First-principles data

Formula  Space group  Case  Method  Remark  Highest zone-center phonon [cm⁻¹]
germanium tetrafluoride (GeF$_{4}$)  I$\bar{4}$3m  -  vdW-DF3-opt1  without LO-TO splitting  721
strontium dialuminate (SrAl$_{4}$O$_{7}$)  C2/c  (001) biaxial strain, ε$_{∥}$ = +2%, ε$_{⊥}$ = 0  DFT (PBEsol)  without LO-TO splitting  904